Calculated properties

formula  system  theory  remark  lg(r$_{net}$ / s⁻¹) per site, competing pathways excluded, T = 150 °C  lg(r$_{net}$ / s⁻¹) per site, competing pathways excluded, T = 250 °C  lg(r$_{net}$ / s⁻¹) per site, competing pathways excluded, T = 350 °C
bare (110) face of tungsten  reaction AlMe2(OiPr) → AlC4H10O* + CH3* (AlMe2(OiPr) = isopropoxodimethylaluminium) at a full inhibitor layer of aniline (bound by aniline → C6H6N* + ½ H2; 2.7 per nm²), less one molecule per cell,, in-plane cell area 1.48 nm², pressure of the gas 10 Pa  transition-state theory on rev-vdW-DF2//r2SCAN+rVV10  not checked against measurements; the product can fall back, so it assumes a further step that takes 1 s; with estimated vibrations  3.2  2.6  1.0